DFT-r2SCAN predicts that layered double perovskite SnCuLa₂O₆ (600 K) has a cutoff frequency for 50% of the phonon heat transport of 47 cm^-1 and a cutoff frequency for 90% of the phonon heat transport of 301 cm^-1. DFT-r2SCAN gives perovskite TcCaO₃ (300 K) a cutoff frequency for 50% of the phonon heat transport of 92 cm^-1 and a cutoff frequency for 90% of the phonon heat transport of 254 cm^-1.